We ran HSE06 on a Co atom occupying a Cd lattice site in zinc-blende CdTe in F-43m (lowest-energy configuration for each charge state) (remark: not checked against measurements) and found that its triply degenerate eigenvalue of the elastic dipole tensor (q = 0, > 0 for dilatation of the crystal) is -3.9 eV.

We ran HSE06 on a Sn atom occupying a P lattice site in zinc-blende GaP (lowest-energy configuration for each charge state) (remark: not checked against measurements) and found that its principal value of the isotropic elastic dipole tensor, P, for q = -1 and E_F = E_VBM (positive = expansive) is 8.5 eV.

We ran r2SCAN on interstitial vanadium (V, which isn't a vacancy) in zinc-blende GaAs in F-43m (in the lowest form on its migration path) (remark: this method missed its lab check) and found that its principal value of the isotropic elastic dipole tensor, P, for q = +2 and E_F = E_VBM (positive = expansive) is 6.0 eV.